Simulation summary

HSEsol gives ScAlPb4Nb2O12 [Amm2] a calculated band gap of 3.40 eV. DFT (PBEsol) predicts that intermetallic CoAl [R-3m] has a volume of 12.0 Å³/atom. DFT (PBEsol) predicts that wurtzite CdS(11-20) [P6_3mc] (8.2 Å film) has a surface energy of 0.39 J/m2. DFT (PBE) predicts that intermetallic CoRu(110) [P4/mmm] (7.2 Å film) (remark: doubtful) has a largest spin moment on one atom of 1.072 μB. PET-OMat-S (machine-learned potential) predicts that ordered Na0.5K0.5Cl(11-20) [R-3m] (4.3 Å film) has a surface energy of 0.20 J/m2. HSE03 predicts that MnAl2O4 spinel [Fd-3m] has a calculated widest gap near the Fermi level of 4.383 eV, a calculated gap between filled and empty levels of 4.383 eV and a largest spin moment on one atom of 4.494 μB. In experiments on MnAl2O4 (Fd-3m), the ordered moment is 3.3 μB (spinel, for Mn, neutron diffraction). PBE+D3 gives a neutral Al-on-Ga antisite in Ga2AlAs3 [Imm2] (30-atom cell) a calculated widest gap near the Fermi level of 1.140 eV and a calculated gap between filled and empty levels of 1.140 eV. rev-vdW-DF2 predicts that Co substituting for Ni in NiTeSe [P3m1] (1 in 9) has a density of states within about 0.4 eV of the Fermi level of 0.496 states/eV per atom.